{"compound": "Pb₃SnSeTe₃", "space_group": "P4/mmm, tetragonal", "system": "indium-for-lead substitution (InPb) (next to 1 Se and 5 Te), 1 in 12", "method": "DFT (PBEsol)", "remark": "doubtful: it includes the strain energy of another functional's geometry", "substitutional energy [eV]": 0.29}
{"compound": "Cs₂PdCl₄", "space_group": "P4/mmm, tetragonal", "system": "indium-for-palladium substitution (InPd), 1 in 4", "method": "DFT (PBEsol)", "substitutional energy [eV]": -0.21}
{"compound": "BaSrTi₂O₆", "space_group": "P4mm, tetragonal", "system": "hafnium-for-titanium substitution (HfTi) (6-fold site), 1 in 6", "method": "DFT (PBE)", "remark": "doubtful", "substitutional energy [eV]": -0.93}
{"compound": "GaAl₂BP₄", "space_group": "Pmm2, orthorhombic", "system": "germanium-for-boron substitution (GeB), 1 in 4", "method": "DFT-LDA", "remark": "doubtful", "substitutional energy [eV]": -0.40}